When the reaction Ru(acac)2(CO)2 → Ru(acac)2(CO)* + CO (Ru(acac)2(CO)2 = bis(acetylacetonato)dicarbonylruthenium) at a full inhibitor layer of acetic acid (bound by AcOH + OH* → C2H3O2* + H2O; 3.4 per nm²), less one molecule per cell, on a-SiO2 with an OH site density of 4.1 sites/nm² (supercell area of 1.45 nm²) is calculated with r2SCAN+rVV10 (remark: not checked against measurements; one patch of a glass that a learned potential made; the slab has a lower form), the ETS relative to the separated reactants is 1.19 eV, the activation energy Ea referenced to the adsorbed state is 2.18 eV, the increase in TS energy caused by the inhibitor, relative to the uninhibited surface, each at its best site is 0.38 eV, the reaction energy from the separated reactants to the adsorbed products is 0.60 eV and the ΔE, separated reactants → separated products is 0.84 eV. When the reaction [Cl]* + Ru(EtCp)2 → EtCp* + [Cl]Ru(EtCp) (Ru(EtCp)2 = bis(ethylcyclopentadienyl)ruthenium) at a full inhibitor layer of trichloro(propyl)silane (bound by Si(nPr)Cl3 → SiC3H7Cl2* + Cl*; 2.0 per nm²), less one molecule per cell, on bare Cu(111) surface (supercell area of 1.48 nm²) is calculated with r2SCAN+rVV10 (remark: not checked against measurements; a lower path may exist; from a constrained structure, not a true saddle; the products lie above the transition state), the ETS relative to the separated reactants is 1.45 eV. We ran rev-vdW-DF2//r2SCAN+rVV10 on the reaction HfCp(NMe2)3 → Hf(C5H5)(NMe2)2* + NMe2* (HfCp(NMe2)3 = (cyclopentadienyl)tris(dimethylamido)hafnium) at a full inhibitor layer of thiophene (bound by thiophene → C4H4S*; 2.5 per nm²) on bare Ru(0001) (1.57 nm² cell) (remark: not checked against measurements) and found that its ETS relative to the separated reactants is 1.51 eV, its activation energy Ea referenced to the adsorbed state is 2.35 eV, its increase in TS energy caused by the inhibitor, relative to the uninhibited surface, each at its best site is 3.29 eV and its reaction energy from the separated reactants to the adsorbed products is 0.87 eV. When the reaction Hf(OtBu)4 → C16H35HfO4* + H* (by C-H scission; Hf(OtBu)4 = tetrakis(tert-butoxo)hafnium) at a full inhibitor layer of acetylacetone (enol) (bound by Hacac → C5H7O2* + ½ H2; 2.7 per nm²) on bare W(110) surface (supercell area of 1.48 nm²) is calculated with rev-vdW-DF2//r2SCAN+rVV10 (remark: not checked against measurements), the ETS relative to the separated reactants is 2.11 eV, the activation energy Ea referenced to the adsorbed state is 2.83 eV, the increase in TS energy caused by the inhibitor, relative to the uninhibited surface, each at its best site is 4.34 eV and the reaction energy from the separated reactants to the adsorbed products is 1.91 eV. We ran r2SCAN+rVV10 on the reaction O-H* + HfCp2Me2 → O-Hf(C5H5)Me2* + CpH (HfCp2Me2 = bis(cyclopentadienyl)dimethylhafnium) at a full inhibitor layer of bis(dimethylamino)dimethylsilane (bound by SiMe2(NMe2)2 + H* → SiC4H12N* + C2H7N; 1.7 per nm²), less one molecule per cell, on a-HfO2 with an OH site density of 6.7 sites/nm² (supercell area of 1.19 nm²) (remark: not checked against measurements; from a constrained structure, not a true saddle; one patch of a glass that a learned potential made) and found that its ETS relative to the separated reactants is 0.72 eV, its activation energy Ea referenced to the adsorbed state is 1.90 eV and its increase in TS energy caused by the inhibitor, relative to the uninhibited surface, each at its best site is 0.75 eV. We ran HSE06-D3(BJ)//r2SCAN+rVV10 on the reaction HfCl4 → HfCl3* + Cl* on hydroxylated hexagonal La2O3(0001), with 10.0 OH per nm² (1.20 nm² cell) (remark: r2SCAN+rVV10 missed its lab check on barriers; other bonds change too; the slab has a lower form; the surface has many forms, and lower ones may exist) and found that its ETS relative to the separated reactants is -3.56 eV. When the reaction [C5H9O2]* + Ru(EtCp)2 → EtCp* + [C5H9O2]Ru(EtCp) (Ru(EtCp)2 = bis(ethylcyclopentadienyl)ruthenium) at a full inhibitor layer of pivalic acid (bound by tBuCOOH + NH2* → C5H9O2* + NH3; 3.4 per nm²), less one molecule per cell, on a-Si3N4 surface bearing 4.3 NH2 groups and 4.3 NH groups per nm² (supercell area of 1.16 nm²) is calculated with optB88-vdW//r2SCAN+rVV10 (remark: not checked against measurements; from a constrained structure, not a true saddle; its edge-sharing tetrahedra may be unusually reactive; one patch of a glass that a learned potential made; the slab has a lower form), the ETS relative to the separated reactants is 5.16 eV and the activation energy Ea referenced to the adsorbed state is 6.27 eV. We ran ωB97M-V//r2SCAN+rVV10 on the reaction Ru(tmm)(CO)3 → Ru(tmm)(CO)2* + CO (Ru(tmm)(CO)3 = tricarbonyl(trimethylenemethane)ruthenium) at a full inhibitor layer of acetic acid (bound by AcOH + OH* → C2H3O2* + H2O; 5.4 per nm²) on a-Al2O3 with an OH site density of 7.2 sites/nm² (supercell area of 1.11 nm²) (remark: not checked against measurements; a higher saddle may lie on the way; a surface atom is drawn up, over an unknown barrier; an unconfirmed saddle; one patch of a glass that a learned potential made; the reference layer relaxed to a lower form; the slab has a lower form) and found that its ETS relative to the separated reactants is 2.26 eV, its activation energy Ea referenced to the adsorbed state is 2.86 eV and its increase in TS energy caused by the inhibitor, relative to the uninhibited surface, each at its best site is 1.56 eV. When the reaction Si-O + H2 → Si-H + H-O of one molecule with one Si-O bond in amorphous SiO2 with one OH group per six Si atoms (Si36O75H6 model) (lowest obtained in a survey of bonds of the same type) is calculated with PBE0-D3(BJ) on r2SCAN+rVV10 geometries (remark: barely checked against measurements; the glass is a bond-switching model; probably about 0.2 eV too low, to judge by coupled cluster on molecules), the TS energy (relative to the isolated molecule and bare glass) is 1.99 eV. We ran optB88-vdW//r2SCAN+rVV10 on the reaction [C4H7O]* + Hf(NMe2)4 → NMe2* + [C4H7O]Hf(NMe2)3* (Hf(NMe2)4 = tetrakis(dimethylamido)hafnium) at a full inhibitor layer of butanal (bound by butanal → C4H7O* + ½ H2; 5.6 per nm²), less one molecule per cell, on clean TiN (100) facet (supercell area of 1.78 nm²) (remark: not checked against measurements; an unconfirmed saddle) and found that its ETS relative to the separated reactants is 0.79 eV and its activation energy Ea referenced to the adsorbed state is 1.83 eV.